First-principles data

[r2SCAN] Ca3Y2Te6 (space group R-3m): formation energy from the elements = -1.79 eV atom⁻¹
[vdW-DF3-opt2] ScHS2 (space group Cmc21): formation energy from the elements = -1.30 eV atom⁻¹
[PBE0] KSc2F7 (space group Cmmm): formation energy from the elements = -3.96 eV atom⁻¹
[r2SCAN] Cu3Mg2O6Sb (space group C2/m, no. 12): formation energy from the elements = -1.70 eV atom⁻¹
[PBE] rock-salt HV: formation energy from the elements = -0.16 eV atom⁻¹
[r²SCAN0] cubic CsLiMoO4: formation energy from the elements = -2.20 eV atom⁻¹
[r²SCAN+rVV10] FIPd (space group Pc, no. 7): formation energy from the elements = -0.79 eV atom⁻¹
[HSE06] CdIn2S4 (space group Fd-3m): formation energy from the elements = -0.73 eV atom⁻¹
[r²SCAN+rVV10] Ba10I8O15Tb6 (space group P2/m, no. 10): formation energy from the elements = -3.02 eV atom⁻¹
[PBE] ISTb (space group Cmcm, no. 63): formation energy from the elements = -1.83 eV atom⁻¹
[r2SCAN] HoAu3 (space group Pmmn): formation energy from the elements = -0.76 eV atom⁻¹
[r2SCAN] HgLi3 (space group I-43m, no. 217): formation energy from the elements = -0.24 eV atom⁻¹
[r2SCAN] Ge6Lu2Pt (space group C2/m, no. 12), no spin: formation energy from the elements = -0.57 eV atom⁻¹
[r²SCAN+rVV10] Br6Cs2GaSc (space group Fm-3m, no. 225): formation energy from the elements = -1.76 eV atom⁻¹
[r2SCAN] F6PdRb2 (space group Fm-3m, no. 225): formation energy from the elements = -2.34 eV atom⁻¹
[r²SCAN+rVV10] O6RuScSr2 (space group P2_1/c, no. 14): formation energy from the elements = -2.84 eV atom⁻¹
[PBE] BaYCuS3 (space group Cmcm): formation energy from the elements = -1.75 eV atom⁻¹
[r2SCAN] AuLi2Sn2 (space group I4_1/amd, no. 141): formation energy from the elements = -0.29 eV atom⁻¹
[r2SCAN] AgCuMn2PbTe4 (space group Fmm2, no. 42): formation energy from the elements = -0.31 eV atom⁻¹
[r²SCAN+D4] Cl8ISb (space group Cm, no. 8): formation energy from the elements = -0.65 eV atom⁻¹
[r2SCAN] H6Mn2Sr (space group Fd-3m, no. 227): formation energy from the elements = -0.24 eV atom⁻¹
[r2SCAN] CuMn2PSe (space group P-6m2, no. 187): formation energy from the elements = -0.50 eV atom⁻¹
[r2SCAN] Cl3K (space group Pm-3n, no. 223): formation energy from the elements = -0.91 eV atom⁻¹
[r2SCAN] LaPPt3 (space group P4/nmm, no. 129): formation energy from the elements = -1.15 eV atom⁻¹